Simulation summary

formula & space group & method & E$_{form}$ [eV/atom] \\
\hline
AgCuF5 & P-1 & DFT-r2SCAN & -1.53 \\